crystal	system	functional	remark	result
bare TiN(100)	reaction [C6H13S]* + Ru(tmm)(CO)3 → [C6H13S]Ru(tmm)(CO)2* + CO (Ru(tmm)(CO)3 = tricarbonyl(trimethylenemethane)ruthenium) at a full inhibitor layer of hexanethiol (bound by HexSH → C6H13S* + ½ H2; 5.6 per nm²), less one molecule per cell,, 1.78 nm² cell, gas at 10 Pa	transition-state theory on rev-vdW-DF2//r²SCAN+rVV10	not checked against measurements; a higher saddle may lie on the way; an unconfirmed saddle; its electronic state is in doubt; other bonds change too; with estimated vibrations	Arrhenius activation energy for reaction from the adsorbed state (250 °C) 3.20 eV; log10 of the rate constant from the adsorbed state in s⁻¹ at 250 °C -19.6
Si(001)-(2×1) with first-layer atoms of Ge and all other surface sites capped by H	reaction PHC(CH3)3* → PH2* + CH2C(CH3)2(g) (β-hydride elimination; the group's β H atom goes to the P atom that bore the alkyl) at the two atoms of one dimer (Ge-PHC(CH3)3 and Ge-H), 2.36 nm² cell	rev-vdW-DF2//r²SCAN+rVV10	not checked against measurements	ΔE to the non-interacting products (reaction energy) 1.05 eV; E_rxn, adsorbed final state, no desorption 0.85 eV; desorption energy E_des (gaseous product) 0.20 eV
clean (110) facet of W	reaction Ru(EtCp)2 → C14H17Ru* + H* (by C-H scission; Ru(EtCp)2 = bis(ethylcyclopentadienyl)ruthenium) at a full inhibitor layer of (dimethylamino)trimethylsilane (bound by SiMe3(NMe2) → SiC5H14N* + ½ H2; 2.0 per nm²), 1.48 nm² cell	rev-vdW-DF2//r²SCAN+rVV10	not checked against measurements; the inhibitors move aside, over an unknown barrier	ΔE‡ relative to the separated reactants 1.06 eV; reaction barrier from the adsorbed state 1.64 eV; ETS(inhibited) − ETS(uninhibited), each at its best site 4.51 eV; reaction energy before product desorption, relative to the separated reactants -0.40 eV
gaseous PtCl2(CO)2	name: dicarbonyldichloroplatinum	B2GP-PLYP-D3(BJ)//ωB97X-D3(BJ)	not checked against measurements	IP_vert 10.15 eV; adiabatic ionization energy (AIE) 9.71 eV; EA_v 1.01 eV; adiabatic EA 1.81 eV; vertical electron detachment energy of the anion 2.88 eV